{"formula": "beta-Mn-type Mo₃Al₂C", "case": "silver at the molybdenum position, 1 of 12 replaced", "xc": "DFT (PBEsol)", "substitutional energy [eV]": 1.77}
{"formula": "cubic Ba₆HfO₈", "sg": "Fm3̄m", "case": "calcium at the barium position, 1 of 12 replaced", "xc": "DFT (PBEsol)", "substitutional energy [eV]": -0.27}
{"formula": "hexagonal Zr₅Ga₃", "sg": "P6₃/mcm", "case": "hafnium at the zirconium position (8-fold site), 1 of 20 replaced", "xc": "SevenNet-0 (machine-learned potential)", "substitutional energy [eV]": 0.09}
{"formula": "orthorhombic Mg₃V₂O₈", "sg": "Cmce", "case": "niobium at the vanadium position, 1 of 4 replaced", "xc": "BEEF-vdW", "remark": "doubtful: it includes the strain energy of another functional's geometry", "substitutional energy [eV]": -0.93}